Simulation summary

compound	space group	functional	remark	formation enthalpy [eV per atom]	experiment
Cu2BeCl4	I-42m	PET-OMat-S+D3(BJ) (machine-learned potential)	-	-1.0	-
CdMgSi2As4	I-4	PBEsol	-	-0.2	-
W2Cr	C2/m	HSE06	-	0.4	-
GaRh2BaAs	I4mm	LAK	doubtful: it includes the strain energy of another functional's geometry	-0.8	-
Al2Cr3MnB4	Cm	r²SCAN	-	-0.4	-
TiCs2Se3	Cmcm	SCAN	doubtful: it includes the strain energy of another functional's geometry	-1.5	-
Ba2SrPbTe4	P2/m	vdW-DF-cx	-	-1.5	-
SnCdAu2SeTe3	Cm	HSE06	-	-0.3	-
SnSrSSe	Pmm2	r²SCAN	-	-1.4	-
Ni3InN	Pm-3m	r²SCAN	-	-0.1	-
NaScMnCl6	P312	r²SCAN	-	-2.1	-
MgAg5	P-62m	r2SCAN+D3(BJ)	-	-0.1	-
TaNa7O6	R3	LDA	doubtful: it includes the strain energy of another functional's geometry	-2.0	-
AlPtZr	P-62m	SevenNet-0 (machine-learned potential)	-	-1.1	-
La2CCl	R-3m	PBEsol	-	-1.1	-
Zn5Se2S2Te	Imm2	r²SCAN	-	-0.8	-
K3RbAu2P2	Pm	r²SCAN	-	-0.6	-
ZnIrMg	Amm2	HSE06	doubtful: it includes the strain energy of another functional's geometry	-0.4	-
CaTiO3	R-3	MS-PBEl	-	-3.1	CaTiO3 (α): formation enthalpy = -1658.5 kJ/mol (298 K)
zircon-type bismuth orthovanadate	-	r²SCAN	-	-2.1	-
Sn2Ge2S3Se	Cm	PBEsol	-	-0.4	-
PdAgNiSn2	P3m1	PBEsol	-	-0.3	-
NbCuO3	C2/m	HSE06	-	-2.1	-
Ba2MgS2Br2	I4/mmm	rev-vdW-DF2	-	-2.2	-